First-principles data

Ti$_3$CaO$_7$ (Pnma, no. 62), element: Li
functional: HSE06 hybrid DFT
avg. E$_{bind}$ per interstitial Li atom: 1.29 eV
average Li insertion potential vs. Li metal: 1.29 V
volume increase of the Li-filled structure relative to the unfilled host: 1.8 %
computed E$_g$ (Li-filled): 0.96 eV